Calculated properties

A surface Ti atom (bonded to 5 N, and to Cl of the adsorbate; level with the adsorbate-free surface's top heavy atom) beside reacted SiH3Cl (split into SiH3 (on N and Ti) and Cl (on Ti)) on clean TiN(100) surface (at a coverage of 0.86/nm²) was studied in r2SCAN ΔSCF on r2SCAN+rVV10 geometries (remark: its lab check passed, but had no case like this; other products may be lower), where its titanium 2p3/2 core-electron binding energy shift (ΔCEBE) from the same level in the substrate equals 0.19 eV, its Ti 2p3/2 CLS in the initial-state approximation, relative to the substrate peak equals 0.32 eV and its final-state contribution to the Ti 2p3/2 core-level shift relative to the substrate peak equals -0.13 eV.